## gray antimony (Sb), (0001) facet, 11.1 Å thin film
DFT (PBE) results
remark: doubtful
density of states within about 0.2 eV of the Fermi level: 0.082 states/eV per atom

## (1 0 0) CaAg surface (Cmcm), 4.1 Å thin film
vdW-DF-C09 results
remark: doubtful
density of states within about 0.2 eV of the Fermi level: 0.340 states/eV per atom

## Pd2Si (P-62m), (10-10) surface, 11.1 Å film
DFT (r2SCAN) results
density of states within about 0.2 eV of the Fermi level: 0.237 states/eV per atom

## (1 0 0) TaVP2 surface (Imm2), 6.5 Å thin film
DFT (PBE) results
density of states within about 0.2 eV of the Fermi level: 0.833 states/eV per atom

## (0 0 1) CrGeTe2 surface (Pnnm), 8.1 Å thin film
DFT (LDA) results
density of states within about 0.2 eV of the Fermi level: 0.292 states/eV per atom
spin polarisation near the Fermi level: 99.26 %
largest spin moment on one atom: 3.793 μB

## (1 1 1) bcc gold surface, 13.1 Å thin film
DFT (PBEsol) results
density of states within about 0.2 eV of the Fermi level: 0.267 states/eV per atom

## IrCuAl4 (I422), (100) surface, 6.0 Å film
DFT (PBE) results
remark: doubtful
density of states within about 0.2 eV of the Fermi level: 0.348 states/eV per atom

## (1 1 0) ordered In0.5Ga0.5Se surface (P4/mmm), 8.6 Å thin film
DFT (PBE) results
density of states within about 0.2 eV of the Fermi level: 0.409 states/eV per atom

## (1 0 0) tetragonal diiron arsenide surface (P4/nmm), 9.2 Å thin film
DFT (LDA) results
density of states within about 0.2 eV of the Fermi level: 1.021 states/eV per atom
spin polarisation near the Fermi level: -49.28 %
largest spin moment on one atom: 2.655 μB

## (1 0 0) ordered W0.5Mo0.5Si2 surface (C2/m), 11.8 Å thin film
DFT (PBEsol) results
density of states within about 0.2 eV of the Fermi level: 0.432 states/eV per atom

## (1 1 0) tetragonal NiZn surface, 7.5 Å thin film
DFT (LDA) results
density of states within about 0.2 eV of the Fermi level: 0.524 states/eV per atom

## rock-salt yttrium bismuthide (Fm-3m)
DFT (PBE) results
density of states within about 0.2 eV of the Fermi level: 0.151 states/eV per atom
mean Fermi velocity: 6.989 10⁵ m/s

## (0 1 0) Fe2Co surface (Fmmm), 9.9 Å thin film
DFT (r2SCAN) results
density of states within about 0.2 eV of the Fermi level: 0.516 states/eV per atom
spin polarisation near the Fermi level: -54.11 %
largest spin moment on one atom: 2.950 μB

## (0 1 0) ordered W0.5Mo0.5O2 surface (Cmmm), 10.5 Å thin film
DFT (PBE) results
density of states within about 0.2 eV of the Fermi level: 0.419 states/eV per atom

## Ta3Ti (Fm-3m)
optB88-vdW results
density of states within about 0.2 eV of the Fermi level: 1.751 states/eV per atom
mean Fermi velocity: 4.228 10⁵ m/s

## mackinawite (iron(II) sulfide), isolated sheet, 5-layer slab
DFT (LDA) results
remark: doubtful
density of states within about 0.2 eV of the Fermi level: 0.549 states/eV per atom